DFT results

a single Mo adatom at a B step (with a triangular microfacet) of Os(0001) by RPBE (remark: the same calculation in r2SCAN+rVV10 missed its lab check on metal adatoms) → ΔE_ads at the bottom of the step, from the free atom (negative for exothermic adsorption) -5.296 eV
Pd/Zn(0001) (single adatom, B step, triangular microfacet) by r2SCAN+rVV10 (remark: this method missed its lab check on metal adatoms; the adatom is metastable, as it's lower once it enters or rearranges the surface) → ΔE_ads at the bottom of the step, from the free atom (negative for exothermic adsorption) -4.546 eV
lone Mg adatom at a square-microfaceted A step on Ag(111) by r2SCAN+rVV10 (remark: this method missed its lab check on metal adatoms) → ΔE_ads at the bottom of the step, from the free atom (negative for exothermic adsorption) -2.169 eV